r2SCAN and r2SCAN+rVV10 gives Ba2ZnAsN in #11 a clamped-ion dielectric permittivity ε(∞) of 8.24, a phonon contribution to the static permittivity of 13.9, an optical index n of 2.87, an optical birefringence of 0.585, a sub-bandgap reflectance of 0.233 and a high-frequency polarizability α∞ of 21.7 Å³ per formula unit.
HSE06 predicts that Ba3GeO4 in #31 has a clamped-ion dielectric permittivity ε(∞) of 3.88, an optical index n of 1.97, an optical birefringence of 0.105, a sub-bandgap reflectance of 0.107 and a high-frequency polarizability α∞ of 19.1 Å³ per formula unit.
r2SCAN and r2SCAN+rVV10 gives La4N2Se3 in C2/m a clamped-ion dielectric permittivity ε(∞) of 6.79, a phonon contribution to the static permittivity of 14.8, an optical index n of 2.61, an optical birefringence of 0.086, a sub-bandgap reflectance of 0.198 and a high-frequency polarizability α∞ of 36.0 Å³ per formula unit.
HSE06 gives NiTiMoO6 in #102 a clamped-ion dielectric permittivity ε(∞) of 6.64, an optical index n of 2.58, an optical birefringence of 0.080, a sub-bandgap reflectance of 0.194 and a high-frequency polarizability α∞ of 14.9 Å³ per formula unit.